Simulation summary

When Sr3Sb2P (space group P-62m) is calculated with HSE06, the theoretical smallest direct gap is 1.426 eV.
We ran mBEEF on rhombohedral IrLa6O12 (space group R-3, no. 148) (remark: doubtful) and found that its electron effective mass is 4.23 electron masses.
When orthorhombic Pt6MnLi5 (space group Immm, no. 71) (treated as non-magnetic) is calculated with AM05 (remark: doubtful: it includes the strain energy of another functional's geometry), the energy relative to the ferromagnetic start is 901.9 meV per Mn atom.
When cubic MgMnNb6 (space group Pm-3, no. 200) is calculated with PBEsol, the lowest optical phonon at the zone centre (negative if imaginary) is 127.1 cm⁻¹.
We ran HSE06 on rhombohedral PZO (space group R-3c, no. 167) and found that its theoretical smallest direct gap is 3.796 eV.
When trigonal Nb3TiCN3 (space group P3m1, no. 156) (-2.4% [11-20] uniaxial strain) is calculated with r2SCAN, the mean transverse strain is 0.711 %.
We ran HSE06 on SnSTe (space group R-3m) (remark: doubtful: it includes the strain energy of another functional's geometry) and found that its formation energy is -0.17 eV per atom.
We ran PBEsol on rhombohedral OsCaF6 (space group R-3m, no. 166) and found that its lowest optical phonon at the zone centre (negative if imaginary) is -57.20 cm⁻¹.
We ran r2SCAN on monoclinic GeSi13 (space group Cm, no. 8) (ε = +1.6% along [010], all other strain components zero) and found that its electron effective mass is 0.27 electron masses.
When monoclinic Al3ScGa2N4P2 (space group Cm, no. 8) is calculated with HSE06, the lattice constant a is 17.69 Å, the lattice constant b is 3.460 Å, the lattice constant c is 5.619 Å, the density is 3.702 g/cm³, the mean distance to the nearest neighbour is 2.002 Å and the β of the conventional cell is 91.02 °.
When hexagonal krypton (space group P6_3/mmc, no. 194) (pressurized to 2 GPa) is calculated with MS-B86bl, the hole mass (harmonic mean over directions) is 1.751 m_e.
When orthorhombic VTaNb2Ge2 (space group Immm, no. 71) is calculated with TPSS (remark: doubtful: it includes the strain energy of another functional's geometry), the formation energy is -0.45 eV per atom.